Simulation summary

Si(100)-(2×1), with one F on each dimer atom, Sn atom (bonded to 4 N) of intact adsorbed Sn(NMe2)4, coverage 0.85 per nm² by PBEsol ΔSCF on r2SCAN+rVV10 geometries (remark: its lab check passed, but had no case like this; its calibration, in a metal, may not carry over; at best metastable, as a reacted form is lower; less sure, as electrons probably drifted into a level that the hole pulls down) → EB(Sn 3d5/2) (adsorbate-free surface E_vac = 0, calibrated to one experimental line) 492.59 eV
clean rutile SnO2(110) surface, surface Sn atom (bonded to 5 O, and to O of the adsorbate; 1.5 Å below the adsorbate-free surface's top heavy atom; one of 2 alike) beside reacted hexafluoroacetylacetone (enol) (split into C5HF6O2 (on Sn) and H (on O)), 0.78 nm⁻² coverage by PBEsol ΔSCF on r2SCAN+rVV10 geometries (remark: its lab check passed, but had no case like this; its calibration, in a metal, may not carry over; other products may be lower) → EB(Sn 3d5/2) (adsorbate-free surface E_vac = 0, calibrated to one experimental line) 492.88 eV
clean (10-10) surface of AlN, Sn atom (in C4H12N2Sn; bonded to 2 N, and to N of the surface) of reacted Sn(NMe2)4 (split into C4H12N2Sn (on Al and N), C2H6N (on Al and N) and C2H6N (on Al)), 0.59 nm⁻² coverage by HSE06 ΔSCF on r2SCAN+rVV10 geometries (remark: its lab check passed, but had no case like this; its calibration, in a metal, may not carry over; other products may be lower) → EB(Sn 3d5/2) (adsorbate-free surface E_vac = 0, calibrated to one experimental line) 490.23 eV
hydroxylated wurtzite ZnO(0001), with 5.6 bridging OH per nm², Sn atom (in Br3Sn; bonded to 3 Br, and to 2 O of the surface) of the adsorbed product of the step O-H* + SnBr4 → O-SnBr3* + HBr, coverage 0.92 per nm² by HSE06 ΔSCF on r2SCAN+rVV10 geometries (remark: its lab check passed, but had no case like this; the slab has an unscreened polarization field; the slab's own field lowers the top's lines by roughly 0.2 eV against the substrate's; its calibration, in a metal, may not carry over; the product may have lower forms; less sure, as electrons probably drifted into a level that the hole pulls down) → EB(Sn 3d5/2) (adsorbate-free surface E_vac = 0, calibrated to one experimental line) 490.39 eV
dried amorphous SiO2, with strained, exposed Si and 1.4 free OH per nm², Sn atom (bonded to 4 N, and to O of the surface) of intact adsorbed Sn(NMe2)4, coverage 0.69 per nm² by PBEsol ΔSCF on r2SCAN+rVV10 geometries (remark: its lab check passed, but had no case like this; one small patch, and a learned potential made the glass; the surface is metastable, as it has a lower form; its calibration, in a metal, may not carry over) → EB(Sn 3d5/2) (adsorbate-free surface E_vac = 0, calibrated to one experimental line) 492.60 eV